DFT results

With r2SCAN, we obtain for NbO$_{8}$TaY$_{2}$ (No. 3) a mean distance from the Y site to its 8 nearest neighbours of 2.367 Å.